First-principles data

With LDA, we obtain for a neutral H interstitial in ZrTiSnS6 in P3m1 (36-atom cell, from the pure elements) (remark: doubtful: it includes the strain energy of another functional's geometry) a formation enthalpy of 0.92 eV. Calculations on a neutral B interstitial in Sc4Si3 in I-43d (28-atom cell, Si-rich) with MS0 (remark: doubtful: it includes the strain energy of another functional's geometry) yield a formation enthalpy of 1.31 eV. With MACE-MPA-0 (machine-learned potential), we obtain for a neutral Cd vacancy defect (site 2 of 3) in Cd5Sn3Se8 in R-3m (32-atom cell, from the pure elements) a formation enthalpy of 0.83 eV. Calculations on a neutral Al vacancy in L12 ScAl3 in Pm-3m (32-atom cell, Sc-rich) with rev-vdW-DF2 (remark: doubtful: it includes the strain energy of another functional's geometry) yield a formation enthalpy of 0.83 eV. Calculations on a neutral Se-on-S antisite (site 3 of 3) in W3MoS6Se2 in P-6m2 (36-atom cell, from the pure elements) with r²SCAN+rVV10 yield a formation enthalpy of 0.46 eV. With r²SCAN+rVV10, we obtain for a neutral Br vacancy defect in Cs2InCrBr6 in Fm-3m (30-atom cell, from the pure elements) (remark: not the ground state; doubtful: it includes the strain energy of another functional's geometry) a formation enthalpy of 2.12 eV. With PBEsol, we obtain for a neutral Hf vacancy defect in HfGa2 in Cmmm (36-atom cell, Hf-rich) a formation enthalpy of 2.30 eV. Calculations on a neutral Sr vacancy defect (site 3 of 3) in Sr5Bi3O in Fmmm (36-atom cell, from the pure elements) with PET-OMat-S (machine-learned potential) yield a formation enthalpy of 2.57 eV. Calculations on a neutral Ag vacancy defect (site 4 of 4) in Ag9Ga2Sn in P4/mmm (24-atom cell, from the pure elements) with rSCAN (remark: doubtful: it includes the strain energy of another functional's geometry) yield a formation enthalpy of 0.47 eV. With r2SCAN, we obtain for a neutral Ru vacancy defect in RuCu2Al3 in P4/mmm (24-atom cell, from the pure elements) a formation enthalpy of 2.27 eV. Calculations on a neutral Se vacancy defect (site 1 of 2) in InGa3Te2Se2 in R3m (32-atom cell, from the pure elements) with LDA (remark: doubtful: it includes the strain energy of another functional's geometry) yield a formation enthalpy of 2.34 eV. Calculations on a neutral Pt-on-Si antisite defect in Ba2PtSi in R3m (28-atom cell, from the pure elements) with HSE06 (remark: doubtful: it includes the strain energy of another functional's geometry) yield a formation enthalpy of -0.02 eV. Calculations on a neutral Au-on-Pd antisite defect in PdAuAg4 in C2/m (36-atom cell, from the pure elements) with PBEsol yield a formation enthalpy of 0.14 eV. Calculations on a neutral Si interstitial in Sr2MgPd4Si3 in P-4m2 (40-atom cell, from the pure elements) with r2SCAN yield a formation enthalpy of 1.34 eV. With PET-OMat-S (machine-learned potential), we obtain for a neutral Si vacancy (site 2 of 2) in MgZnSiO4 in Cm (28-atom cell, from the pure elements) a formation enthalpy of 11.95 eV. With PBEsol, we obtain for a neutral Ga-on-Zr antisite defect in Zr2Pt2GaAl in P-6m2 (36-atom cell, from the pure elements) a formation enthalpy of 1.44 eV.